DFT results

According to B3LYP-D4/C-PCM with 12 explicit outer waters, [Sn(C$_{2}$O$_{4}$)$_{2}$(H$_{2}$O)$_{2}$] in aqueous solution (octahedral, singlet, ligand bound by 4 carboxyl O; ligand, in any protonation state: oxalate) has a d$_{av}$(Sn–O_carboxyl) of 2.087 Å, a d$_{avg}$(Sn–OH₂) of 2.079 Å, a number of hydrogen bonds donated to outer-sphere water molecules of 4 and a number of H-bonds accepted by the solute from the outer waters of 4.

At the B3LYP-D4/C-PCM with 12 explicit outer waters level, aqueous [Sn(C2O4)(OH)3(H2O)]⁻ (octahedral, singlet, ligand bound by 2 carboxyl O; ligand, in any protonation state: oxalate) shows a d$_{av}$(Sn–O_carboxyl) of 2.141 Å, an average tin–hydroxide bond distance of 2.032 Å, a d$_{avg}$(Sn–OH₂) of 2.198 Å, a number of hydrogen bonds donated to outer-sphere water molecules of 4 and a number of H-bonds accepted by the solute from the outer waters of 7.